1. Co4UB4 (P42/nmc, #137): DFT (r2SCAN) formation enthalpy -0.34 eV atom⁻¹
2. ZnMg3TeSe3 (P3m1, #156): r²SCAN+rVV10 net magnetization 0.00 μB/atom
3. Mo6InSe2S6 (R-3, #148): DFT (r2SCAN) formation enthalpy -0.70 eV atom⁻¹
4. Fe2Mn2BSbAs (P4/m, #83): DFT (r2SCAN) largest atom-resolved magnetic moment 3.02 Bohr magnetons, net magnetization 1.30 T, magnitude of the spin polarisation P at the Fermi energy 21 %, energetic preference for ferromagnetism over the lowest-lying alternative ordering 51 meV per magnetic atom
5. Nb4Zr4Si8Sb4Se3S (P4mm, #99): DFT-PBEsol modulus of rigidity (G) 96 GPa, tensile modulus 233 GPa
6. TaZrScKN4 (R3m, #160): the RPA on formation and cohesion (on r²SCAN's orbitals) (remark: from hcp Zr) ΔEf^RPA -1.39 eV atom⁻¹
7. CuYCaAs2 (P63mc, #186): the study of doping limits (r²SCAN, against HSE06's band edges) depth of the n-type pinning level below the bottom of the conduction band 0.20 eV, p-type Fermi level limit above Ev -0.60 eV
8. ordered Ge0.25Si0.75C (Pmn21, #31): r²SCAN+rVV10 formation enthalpy -0.15 eV atom⁻¹
9. W5Y2O2(103) (I4/mmm, #139): r²SCAN+rVV10 surface energy per unit area 2.86 J m⁻²
10. FeSb3 skutterudite: DFT (r2SCAN) (remark: with spin-orbit coupling) energy relative to competing phases 52 meV per atom
11. AlCo4Fe3 (P4/mmm, #123): DFT (r2SCAN) volumetric mass density 7.81 g/cc, energy relative to competing phases -2 meV per atom, E_coh 4.87 eV atom⁻¹, Fermi-level density of states 0.18 per eV per atom
12. KTa3Si6N12 (P-62m): r²SCAN+rVV10 modulus of rigidity (G) 61 GPa, tensile modulus 155 GPa